Crystal & Symmetry & System & Method & Remark & Result & expt. \\
\hline
SiH4 & Cmcm & same cell size and shape as GeH4 & r²SCAN & - & DOS near EF (about ±0.2 eV) 0.151 states/eV per atom & - \\
TaNbN2 & P3m1 & - & PBEsol & - & cell length a 3.139 Å; unit-cell parameter c 6.017 Å; mass density 9.765 g/cm3; average distance from each atom to its closest neighbor 1.970 Å & - \\
PdNiAg2 & Pmmm & NSP calculation & PBE & - & cell length a 2.796 Å; unit-cell edge length b 3.955 Å; unit-cell parameter c 5.580 Å; mass density 10.25 g/cm3; average distance from each atom to its closest neighbor 2.740 Å & - \\
Ga3SbN4 & P-43m & - & PBEsol & doubtful: the cell is unstable against strain in DFT & elastic constant C11 201.0 GPa; elastic constant C12 118.8 GPa; elastic constant C44 -78.21 GPa & - \\
BN & Fmm2 & uniaxial [010] strain of +2%, laterally clamped & vdW-DF-cx & - & lowest optical phonon frequency at Γ (imaginary shown as negative) 703.4 cm^-1 & - \\
NiPtCd2Al8 & P2/m & +1.5% (001) biaxial strain & PBEsol & - & cell length a 7.416 Å; unit-cell edge length b 4.244 Å; unit-cell parameter c 7.426 Å; mass density 5.243 g/cm3; average distance from each atom to its closest neighbor 2.480 Å; d_min(Pt–first shell) 2.461 Å & - \\
KNa7Ni2O6 & C2/m & - & r²SCAN & - & magnetization M 0.00 Bohr magnetons per atom & - \\
wurtzite MgTe & P63mc & -1.5% biaxial strain in the (10-10) plane & HSE06@PBE & - & calculated band gap Eg 3.15 eV & unstrained MgTe (β, wurtzite, P63mc): band gap 3.49 eV (direct) \\
antiperovskite ZnCo3C & - & NSP calculation & PBEsol & - & E − E(FM start) 10.41 meV per Co atom & - \\
Fe2Co3Ni3 & P4mm & +3% (001) biaxial strain & PBEsol & - & mean atomic volume 10.8 Å3/atom & - \\
Li2IrMoO6 & R3 & - & PET-OMat-S (machine-learned potential) & without LO-TO splitting & highest phonon wavenumber at q = 0 (without LO–TO splitting) 789 cm^-1 & - \\
Ti2NiAl5 & P2 & under 8 GPa & PBEsol & - & DOS near EF (about ±0.2 eV) 0.579 states/eV per atom & - \\